Computed values

formula & symmetry & case & functional & remark & result \\
\hline
NiAl & Pm-3m & C trapped at a vacancy of Ni, C next to 1 Ni and 4 Al, including the vacancy's formation, C taken from CH4 with release of H2, removed Ni referred to the pure element & PBEsol on rescaled r2SCAN geometries & not checked against measurements & solution energy (without zero-point energy) 5.06 eV; solution energy (with zero-point energy from r2SCAN) 4.51 eV \\
ditantalum nitride & P-31m, no. 162 & Si$_{Ta}$, rich limits from the elemental reference phases or the onset of spontaneous vacancy formation, neglecting secondary compound phases & RPBE on r2SCAN geometries & not checked against measurements & solution energy (Ta-rich, Si from bulk Si) 2.80 eV; solution energy (N-rich, Si from bulk Si) 1.63 eV \\
TiAl3 & I4/mmm & Mo on Ti's site & RPBE on r2SCAN geometries & not checked against measurements & solution energy (against bulk Mo and bulk Ti) 0.17 eV \\
organosilicate glass (SiCOH) with one methyl group to three Si (modelled as Si30C10O55H30) & - & one CO molecule, at one cell's lowest site, centred 3.34 Å from the nearest atom of the undisturbed glass, closest contact C to H 2.93 Å & r2SCAN on r2SCAN+rVV10 geometries & not checked against measurements; the glass is a bond-switching model & solution energy (from the free gas, negative if bound) -0.10 eV \\